Simulation summary

When Ta$_{7}$BiO$_{19}$ (space group P6$_{3}$22, no. 182) is calculated with HSE, the calculated min. direct gap is 4.41 eV, the calculated band gap with SOC is 4.01 eV and the calculated minimum direct band gap with spin-orbit coupling is 4.01 eV. When Al$_{2}$FeO$_{4}$ (space group P1, no. 1) is calculated with r²SCAN+U, the calculated min. direct gap is 2.59 eV. When Cr$_{2}$Ba$_{2}$RbCl$_{11}$ (space group I4/mmm, no. 139) is calculated with HSE, the calculated min. direct gap is 3.89 eV. When CsP$_{3}$O$_{8}$ (space group P-3, no. 147) is calculated with HSE, the calculated min. direct gap is 7.30 eV and the calculated band gap with SOC is 7.16 eV. We ran HSE on C$_{20}$H$_{24}$Cl$_{4}$N$_{6}$Zn$_{2}$ (space group P-1, no. 2) and found that its calculated min. direct gap is 3.80 eV and its calculated band gap with SOC is 3.77 eV. When Cs$_{2}$SeS$_{2}$ (space group Cmc2$_{1}$, no. 36) is calculated with HSE, the calculated min. direct gap is 2.16 eV and the calculated band gap with SOC is 2.15 eV. We ran HSE on NaCaCeBr6 (space group P-31c) and found that its calculated min. direct gap is 4.82 eV. We ran HSE on CrTlCs$_{2}$Cl$_{6}$ (space group Fm-3m, no. 225) and found that its calculated min. direct gap is 3.21 eV and its calculated band gap with SOC is 3.11 eV. We ran HSE on CrAg$_{3}$O$_{4}$F (space group P-43m, no. 215) and found that its calculated min. direct gap is 2.79 eV and its calculated band gap with SOC is 2.45 eV. We ran HSE on Ce$_{2}$N$_{2}$Se (space group P-3m1, no. 164) and found that its calculated min. direct gap is 1.90 eV and its calculated band gap with SOC is 1.87 eV. We ran r²SCAN on BaCu$_{2}$Ge$_{3}$O$_{9}$·H$_{2}$O (space group Cmcm, no. 63) and found that its calculated min. direct gap is 1.99 eV. When yaroshevskite (V$_{4}$Cu$_{9}$O$_{18}$Cl$_{2}$) is calculated with r²SCAN, the calculated min. direct gap is 0.61 eV.